Computed values

Formula  Space group  System  Functional  Remark  Formation energy [eV per atom]  observed
CoAl₂Sn₂  C2/m  -  PBEsol  -  -0.08  -
Zn₂LaSi₂  P4/mmm  -  RPA@r2SCAN  -  -0.36  -
Ba₂Mg₆In  P3̄m1  -  HSE06  -  -0.12  -
AgCuIn2S4  Ama2  -  PBEsol  -  -0.44  -
LaZnGe  P6₃/mmc  -  optB86b-vdW  -  -0.73  -
Hf₂Ti₂C₃  C2/m  -  SOGGA  -  -0.90  -
TiCo2CuAlGa  Pmm2  Pmm2 order with 50% unlike pairs  mBEEF  doubtful: it includes the strain energy of another functional's geometry  -0.39  -
Pt₂MoS₆  C2/m  -  LDA  doubtful: it includes the strain energy of another functional's geometry  -0.41  -
Au₃Ge  Pmmn  -  PET-MAD-S 1.6 (machine-learned potential)  doubtful: it relaxed to a cell whose proportions differ from the given one's by over 8%  0.15  -
Mn2FeSn3  Cmmm  -  LDA  -  -0.03  -
rock-salt HgS  -  -  PBEsol+D3(BJ)  -  -0.18  HgS (phase not stated): formation enthalpy = -58.2 kJ/mol (298 K)
TiNb₄Pt₃  Cmmm  -  GAM  -  -0.39  -
AgCu₅P  P4/mmm  -  revTPSS  -  0.06  -
In2GaAs3  C2/m  -  PBEsol+D3(BJ)  doubtful: it includes the strain energy of another functional's geometry  -0.04  -
CuAgSb₂O₄  Pmn2₁  -  PBEsol  -  -0.76  -
Ta₄Cr₂C₃  P3m1  -  LDA  doubtful: it includes the strain energy of another functional's geometry  -0.39  -
YSc2Te3  P-3m1  -  SCAN+rVV10  doubtful: it includes the strain energy of another functional's geometry  -1.29  -
Sc2Sn  P4/nmm  -  PET-MAD-S 1.6 (machine-learned potential)  -  -0.63  -
LuNiGa₅  P4/mmm  -  r²SCAN  -  -0.46  -
Pt7In  Fm-3m  -  rVV10  doubtful: it includes the strain energy of another functional's geometry  -0.13  -
SrMnAlIn₂  P4/mmm  -  HSE06  not the ground state; doubtful: it includes the strain energy of another functional's geometry  0.25  -
TaCoIrAl₅  Pmm2  -  r²SCAN  -  -0.41  -
CaMn2Sn2  I4/mmm  -  PBEsol  not the ground state  -0.06  -
Hf6VCrMn8  I4/mmm  -  PET-OMat-S (machine-learned potential)  -  -0.12  -